hexagonal La$_{2}$O$_{3}$ (space group P-3m1, trigonal), interstitial Li (Li$_{i}$) diffusion, q = +1 / hybrid DFT (HSE06) (remark: The lowest form's or the saddle's largest moves, in the smaller cell and then in HSE06, add up to over 0.8 Å, so HSE06's value is less sure) / energy barrier for migration within the (0 0 1) plane 0.18 eV
(110) Ga$_{2}$Se$_{3}$ surface (space group I4$_{1}$md, tetragonal), outermost layer a half-occupied layer of Ga$_{2}$Se$_{2}$, subsurface Se / r2SCAN+rVV10 / E$_{surf}$ 0.48 J m-2
Cd$_{3}$Mg$_{2}$Se$_{5}$ (space group I-4m2, tetragonal), Li$_{Mg}$ center / r2SCAN+rVV10 with HSE06 band edges (remark: further charges may be stable) / ZPL of the conduction-band-to-defect transition (initial charge state 0) 1.85 eV / reorganisation energy λ for electron capture by a centre of charge 0 0.57 eV / mean energy of the phonons coupled to electron capture by a center of charge 0 23 meV / lower bound on the Huang–Rhys factor S for electron capture in charge state 0 24.5 / classical barrier for nonradiative electron capture in the 0 charge state 0.73 eV / peak emission energy E$_{em}$ for electron capture at charge 0 (if radiative) 1.29 eV
(10-11) Au$_{4}$Ca$_{2}$LaSr surface (space group R-3m, rhombohedral), outermost layer a half-occupied layer of Sr, subsurface Au / DFT (r2SCAN) / direction-averaged surface stress (tensile positive) 0.5 N/m
MgO (space group Fm-3m, cubic), Co$_{i}$ center / hybrid DFT (HSE06) / acceptor ionization energy (0/−1) 6.44 eV / (0/−1) CTL below the CBM 0.10 eV
MgZnSe2 (space group P3m1), (10-10) surface, ending in ZnSe over MgSe, from the bulk band edges / hybrid DFT (HSE06) / ionization potential (IP) 6.85 eV
wurtzite AlN, Hf$_{Al}$-Si$_{Al}$ associate / hybrid DFT (HSE06) (remark: shallow levels aren't counted) / highest stable charge state 2 e
InAu2Tb2 (space group P4/mbm), Au–In antisite pair, charge: 0 / DFT (r2SCAN) / close anti-site pair energy 1.31 eV